Calculated properties

the reaction CH3OH* → CH3* + OH* on Ru(0001) precovered with 1.3 dmpd per nm² (1.59 nm² cell, dmpd: 2,4-dimethylpentadienyl) was studied in r2SCAN+rVV10//rev-vdW-DF2 (remark: the same calculation in rev-vdW-DF2 missed its lab check on clean surfaces' barriers; a structure isn't fully relaxed), where its activation energy from the adsorbed reactant equals 1.54 eV, its reverse E$_a$ relative to isolated adsorbed products equals 2.42 eV and its E$_a$,app (from the gas-phase reactant) equals 0.74 eV.
Sr on the Zr site in monoclinic ZrO$_2$ (total magnetic moment 2 μB for q = +2 and 1 μB for q = +1, metastable configuration at q = +1) was studied in HISS (remark: the same atoms are lower as another defect; the host also self-traps holes; such values missed their lab check), where its Franck-Condon photoionization energy for hole release from charge +2 equals 2.41 eV.
Within LAK with a full core hole on r2SCAN geometries, an O atom (neighbours Ga at 1.81 Å (which has 4 O), In at 2.10 Å (5 O), In at 2.18 Å (5 O), In at 2.61 Å (6 O)) in amorphous mixed oxide of indium, gallium and zinc in the atomic proportions 3:2:1 (no defects, quench #1, broadening = 1 eV, energy calibrated to expt. ZnO peak) (remark: not checked against measurements; a learned potential made the glass) is found to have a σ$_{peak}$ (O K-edge absorption, 1st of 4 peaks) of 1.21 Mb, an O K-edge XANES peak height (absolute cross section, 2nd of 4 peaks) of 0.72 Mb, an O K-edge XANES intensity at the top of peak 3 of 4 (as a cross section) of 0.56 Mb and a σ$_{peak}$ (O K-edge, peak 4 of 4) of 0.48 Mb.
an m-Hf$_{0.5}$Zr$_{0.5}$O$_2$ (100) slab in vacuum (P21/c, 6 cation layers) (Hf and Zr ordered in alternating planes, 1 × (O → 2 F) per face per 27 Å² surface cell) was studied in LDA on r2SCAN+rVV10 geometries (remark: not checked against measurements), where its magnitude of the vacuum-level offset between the two faces equals 0.01 eV.
Within r2SCAN on HSE06 geometries, Pd on the Mg site in MgO in Fm$\bar{3}$m, no. 225 (charge -1, spin 1/2, about D4h symmetry, nucleus: Mg with 6 O at 1.99 to 2.12 Å, 4.23 Å from the atom with the most spin, mean of 4 alike) is found to have an e²qQ/h for ²⁵Mg of -5.52 MHz and a local spin population from Voronoi analysis of 0.005 electrons.
Within DFT-r2SCAN, an O atom (bonded to 3 Ga; 2.99 Å from the defect) at an O vacancy holding one H (charge +1; as H on metal; the missing O was bonded to 1 In and 3 Ga; nearest metals Ga at 1.9 Å, Ga at 2.1 Å, Ga at 2.5 Å, In at 2.5 Å and Ga at 3.2 Å) in amorphous mixed oxide of indium, gallium and zinc in the atomic proportions 1:4:1 (remark: such values missed their lab check; a learned potential made the glass) is found to have a ¹⁷O QCC (C_Q) of 5.14 MHz and a quadrupolar asymmetry parameter η$_Q$ of 0.15.
Within ωB97M-V/SMD//B3LYP-D4, the wet-etch step in which H$_3$PO$_4$ and H$_3$O⁺ in water jointly break the Si-O bond of the SiO$_2$ cluster model Si(OH)$_3$-OSi(OH)$_3$ (associative route in 1 M pre-associated etchant with 3 extra explicit solvent waters) (remark: this method missed its lab check) is found to have a ΔE‡_elec(gas) contribution to ΔG‡ (25 °C) of -29.2 kJ/mol, a continuum solvation correction ΔΔG_solv to the free-energy barrier at 25 °C of 23.4 kJ/mol, a zero-point energy contribution to the Gibbs free energy of activation at 25 °C of 11.7 kJ/mol and a thermal contribution to the activation enthalpy (excluding zero-point energy) at 25 °C of -7.6 kJ/mol.
Within DFT-r2SCAN, P on the Si site paired with N on the O site in ZrSiO$_4$ in I4$_1$/amd, no. 141 (charge 0, Cs symmetry, local vibrational mode: the 2nd highest of 2, in a phonon gap) (remark: its lab check passed, but had no case like this; may lie within the host's longitudinal optical band) is found to have a harmonic ¹⁴N → ¹⁵N isotope shift for the defect N atom of -5.0 cm⁻¹.
surface-bound CO$_2$ on aluminum-terminated Ni$_2$Al$_3$(10$\bar{1}$1) was studied in RPBE//rev-vdW-DF2 (remark: the same calculation in rev-vdW-DF2 missed its lab check), where its chemisorption or physisorption energy (negative if bound) equals -1.20 eV and its formation energy referenced to gas-phase H$_2$O, CH$_4$ and H$_2$ equals 0.82 eV.
Within rev-vdW-DF2//r2SCAN+rVV10, the etch step (*NH)2(*O)Si(OH) + HF(g) + HF(g) → (*NH)2(*O)SiF + HF(g) + H2O(g) (HF replacing OH, with a second HF as the proton's relay) on NH$_2$/OH/NH-terminated a-Si$_2$N$_2$O (1.7, 3.4 and 3.4 groups/nm², respectively) (site: Si, initial bonds: O 1.62 Å, O 1.66 Å, N 1.70 Å, N 1.73 Å, bond broken: 1.62 Å, cell area: 1.18 nm²) (remark: not checked against measurements; its edge-sharing tetrahedra may be unusually reactive; one patch of a glass that a learned potential made; one site of one small amorphous model; the surface is metastable, as it has a lower form) is found to have an E(separated products) − E(separated reactants) of -0.25 eV, a reaction energy ΔE$_r$ (free reactants to adsorbed products, desorption excluded) of -1.01 eV and a combined desorption energy of the two volatile products of 0.76 eV.
Sn on Nb's site in Nb4N3 in I4/mmm (the lowest of the inequivalent sites) was studied in DFT-r2SCAN (remark: not checked against measurements), where its solution energy of Sn relative to bulk Sn and bulk Nb equals 4.33 eV.
Within r2SCAN+rVV10, wurtzite-structure GaN containing 25 at.% calcium and 25 at.% germanium relative to total cations (zero pressure, single Ga$_{24}$Ca$_{12}$Ge$_{12}$N$_{48}$ SQS realization, lowest switching path found with all atoms free to move independently, 48 f.u.) (remark: not checked against measurements) is found to have a ferroelectric switching energy barrier of 60.6 meV per formula unit.
Within r2SCAN-D4//ωB97X-D3(BJ), the gas-phase dissociative ionization e⁻ + S(NEt2)2 → S(NEt2)⁺ + NEt2 + 2 e⁻ (remark: not checked against measurements) is found to have a thermochemical threshold at 0 K of 9.15 eV.
Within DFT-r2SCAN, H interstitial in amorphous In-W-Zn-O (In:W:Zn = 3:1:2) (-1 charge, hydroxyl H on an O linked to Zn at 1.96 Å and In at 2.20, 2.52 Å, next O at 1.58 Å from H) (remark: a learned potential made the glass; this method's wavenumbers just missed their lab check) is found to have an O-H stretching frequency in the harmonic approximation of 2710 cm⁻¹, an interatomic distance of the O–H bond of 1.015 Å and a Bader atomic charge of H of 0.61 e.
Within DFT-HSE06, Ta on the Hf site paired with N on the O site in monoclinic HfO$_2$ in P2$_1$/c, no. 14 (charge -1, spin 1/2, on the O site with 4 Hf at a mean 2.20 Å, about C1 symmetry, nucleus: O with 2 Hf at 2.03 to 2.12 Å and 1 Ta at 2.09 Å, 2.09 Å from the atom with the most spin) is found to have an isotropic ¹⁷O hyperfine constant A$_{iso}$ of 4.51 MHz, an A$_{dip}$(¹⁷O) (A∥ = A$_{iso}$ + 2A_dip) of -2.13 MHz, a local spin population from Voronoi analysis of 0.029 electrons, a s-orbital spin population in the atom's PAW sphere of -0.001 electrons and a N$_p$↑ − N$_p$↓ in the atom's PAW sphere of -0.001 electrons.
Within LAK on r2SCAN geometries, an O atom (bonded to 3 In at 2.07 to 2.15 Å) in amorphous In-Ga-Zn oxide (In:Ga:Zn = 10:1:1) (defect-free, quenched sample 7) (remark: such values missed their lab check; a learned potential made the glass) is found to have a ¹⁷O QCC (C_Q) of 5.07 MHz.
O in an interstitial position paired with Cl on the C site in 4H-SiC (4H polytype, charge -1, on the C site with 4 Si at 1.89 Å, atom: Si with 3 C at 1.86 Å, 1 Cl at 2.31 Å and 2 Si at 2.45 to 2.46 Å, 2.3 Å from the defect) was studied in r2SCAN ΔSCF (remark: such values missed their lab check; the frozen core may make Si's shifts 10 to 20% too large), where its Si 2p core-level shift relative to the same site in the perfect crystal equals -1.57 eV, its Si 2p core-level binding energy shift relative to the average over Si sites in the perfect crystal equals -1.55 eV, its initial-state contribution to the Si 2p core-level shift relative to the same site in the perfect crystal equals -0.98 eV and its ΔE$_B$(Si 2p) due to final-state effects (vs. the same site in the pristine host) equals -0.59 eV.
Mg on the Al site paired with F on the O site in α-Al$_2$O$_3$ (charge -1, spin 1/2, about C1 symmetry, nucleus: O with 4 Al at 1.85 to 1.98 Å, 1.87 Å from the atom with the most spin) was studied in DFT-HSE06 (remark: this charge is never the stable one), where its isotropic ¹⁷O hyperfine constant A$_{iso}$ equals -99.0 MHz, its A$_{dip}$(¹⁷O) (A∥ = A$_{iso}$ + 2A_dip) equals -5.05 MHz, its ¹⁷O quadrupole coupling constant equals 2.21 MHz, its electric field gradient asymmetry parameter equals 0.48, its local spin population from Voronoi analysis equals 0.061 electrons and its s-orbital spin population in the atom's PAW sphere equals 0.010 electrons.
Within ωB97X-D3(BJ) (ωB97X-V for some structures), MoI$_4$ + SiH$_2$Cl$_2$ → MoHI$_3$ + SiHCl$_2$I (gas-phase ligand exchange) is found to have a transition-state entropy relative to the separated reactants at 298 K and 1 bar for the triplet pathway of -169.8 J/(mol K) and a zero-point energy contribution to the activation enthalpy relative to the separated reactants on the triplet pathway of 2.1 kJ/mol.
a regular Si-O bond near the Si$_4$O$_5$N$_2$/Si(001) interface (1.4 Å into the amorphous Si4O5N2 from interface 1, total charge 0, reaction: among the atoms of Si-O + H2, a step that breaks H-H and forms Si-H and O-H) was studied in HISS (remark: one path at one site in one model; not checked against measurements), where its ΔE$_{IS}$ vs. neutral site + H$_2$(g) equals -0.01 eV.
wurtzite CdS (P6₃mc) with an I-for-S substitution of 6.25%, 1.2×10²¹ per cm³ (ordered neutral dopants, r2SCAN+rVV10 lattice parameters of the pristine host, spin-orbit coupling neglected) was studied in DFT-r2SCAN (remark: not checked against measurements), where its E$_F$ − E$_C$ (rigid-band approximation, undoped host at the same electron concentration) equals 1.348 eV and its Fermi-level DOS of the undoped crystal in the rigid-band approximation (RBA) at the same electron density n equals 2.3e+21 per eV per cm³.
Within B2GP-PLYP-D3(BJ)//ωB97X-D3(BJ), gaseous CoCl2(thf) (name: dichloro(tetrahydrofuran)cobalt) (remark: not checked against measurements) is found to have an ionisation energy (vertical) of 9.42 eV, an adiabatic ionisation potential (AIP) of 8.90 eV, a vertical EA of 1.48 eV, an EA_ad (anion is a loosely bound fragment complex) of 1.96 eV and a vertical detachment energy (VDE) of the anion as a loosely bound fragment complex of 3.14 eV.
An In atom (neighbours O at 2.08, 2.09, 2.15, 2.23, 2.38 and 2.40 Å; nearest metal Ga at 2.96 Å; 6.86 Å from the defect) at an O vacancy holding one H (charge 0; as H on metal; the missing O was bonded to 3 Ga; nearest metals Ga at 2.1 Å, Ga at 2.3 Å, Ga at 2.5 Å, Ga at 3.2 Å and In at 3.4 Å) in a-InGaO (In:Ga = 1:5) was studied in HSE06 on r2SCAN geometries (remark: a learned potential made the glass; this form is never the stable one in HSE06), where its s-orbital spin population in the atom's PAW sphere equals 0.002 electrons, its n$_p$↑ − n$_p$↓ within the atomic PAW sphere equals 0.000 electrons and its d contribution to the atomic spin moment inside the PAW sphere equals 0.000 electrons.
Within DFT-PBEsol, Re diffusion along the Σ3 (112)[1-10] symmetric tilt grain boundary in bcc W (remark: the same calculation in r2SCAN missed its lab check) is found to have an E$_m$ of the Re–vacancy complex on W sites, ∥ [1$\bar{1}$0] of 1.73 eV and an E$_m$ of the Re–vacancy complex on W sites, ∥ [11$\bar{1}$] of 1.57 eV.
the encounter complex in the gas-phase protolytic reaction of Zr(OH)$_3$Cl with H$_2$O yielding Zr(OH)$_4$ and HCl (singlet state) was studied in ωB97M-V//ωB97X-D3(BJ) (remark: not checked against measurements), where its enthalpy at 298 K with respect to the infinitely separated reactants equals -53.8 kJ/mol.
Within PBEsol on r2SCAN+rVV10 geometries, a shorted capacitor of tetragonal (P4mm) KNbO3 (001) between V(001) electrodes (16 cation planes thick, ending in NbO2 below and KO above, bcc V strained to fit the film, abrupt single-domain model, polarized away from the top interface) (remark: the same calculation in HSE06 missed its lab check; the electrode is strained by up to 5.8%; sensitive to the k-mesh; carriers spilled into the film in r2SCAN+rVV10, so barriers and fields reflect a pinned band edge, not the interface) is found to have an electron Schottky barrier height with polarization pointing away from the interface of -0.41 eV, an electron SBH at the interface on the head side of the polarization vector of -0.26 eV, a hole Schottky barrier height with polarization pointing away from the interface of 1.96 eV and a hole barrier Φ$_h$ at the interface with positive bound polarization charge of 1.81 eV.
Within DFT-HSE06, Ga replacing As near the interface between pseudomorphic Al$_{0.25}$Ga$_{0.75}$As and the GaAs(001) substrate (0.9 Å deep in GaAs, measured from interface 1, 4-fold coordinated by Ga) (remark: one site in one model) is found to have a M$_{tot}$ (spin) for charge state -1 of 1 Bohr magnetons, a shortest bond length of the Ga atom, to Ga, charge state -1 of 2.381 Å, an IAO atomic charge of Ga for the defect in charge state -1 of -0.28 e and a maximum Hirshfeld spin moment on a single atom (Ga), charge state -1 of 0.22 Bohr magnetons.
Within harmonic transition-state theory on optB88-vdW//rev-vdW-DF2, the reaction CoCl2* → CoCl* + Cl* on Co/Si-terminated CoSi(100) precovered with 8.5 Cl per nm² (1.17 nm² cell) (remark: the same calculation in rev-vdW-DF2 missed its lab check on clean surfaces' barriers; the surface itself rearranges; the layer rearranges into a higher form than its reference, and a lower one may exist; an adsorbed state may be short-lived; the barrier may be too high, as the path starts above the reactants' lowest state; the products may have a lower form, or attract; only an estimate, as no saddle converged) is found to have a base-10 logarithm of the per-site reverse rate constant in s⁻¹ at 300 °C and unit coverages of 6.9.
Within PBEsol on HSE06 geometries, a missing N atom paired with Ge on the Al site in 2H-AlN (charge -1, spin 1/2, about Cs symmetry, nucleus: Al with 3 N at 1.92 to 1.96 Å, 2.77 Å from the atom with the most spin, mean of 2 alike) (remark: this charge is never the stable one; the isotropic part lacks core polarization) is found to have an isotropic ²⁷Al HFCC of 295 MHz and a ²⁷Al anisotropic hyperfine constant b (A∥ = a + 2b) of 16.0 MHz.
a SnS-type SnGeSSe monolayer with Ge and S on top and Sn and Se on the bottom (optimized after seeding polar displacements) was studied in r2SCAN+rVV10 (remark: not checked against measurements), where its Sn–S bond length for Sn in 5-fold coordination equals 2.58 Å, its shortest Sn–Se bond length for 5-coordinate Sn equals 2.72 Å, its longest Sn-Se distance for 5-coordinate Sn equals 3.38 Å, its shortest Ge–S bond length for 5-coordinate Ge equals 2.48 Å, its longest Ge-S distance for 5-coordinate Ge equals 3.67 Å and its Ge–Se bond length for Ge in 5-fold coordination equals 2.53 Å.
Within HSE06 ΔSCF, an N atom (bonded to 1 H at 1.01 Å and 3 Ga at 1.95 to 1.96 Å; bonded to the added H; 6.2 Å into the GaN from the interface at the N face (000-1) of GaN) at interstitial H (charge +1; 5.2 Å into the GaN from the interface at the N face (000-1) of GaN) in a stack of Si3N4 on the polar faces of GaN (remark: atoms' shifts narrowly missed their lab check; one small model of the interface) is found to have a N 1s core-level shift relative to the same atom in the defect-free structure of 1.29 eV.
oxygen vacancy near the interface of (110)-oriented In$_{0.5}$Ga$_{0.5}$As with Al$_2$O$_3$ (4.2 Å into the amorphous Al2O3 from interface 2, the lower (110) face of In0.5Ga0.5As against Al2O3, at a site bonded to 3 Al) was studied in TASK (remark: one site in one model; a metastable level in HSE06; the same calculation in HSE06 missed its lab check), where its ε(+1/0) − E$_{VBM}$, In$_{0.5}$Ga$_{0.5}$As equals 0.16 eV.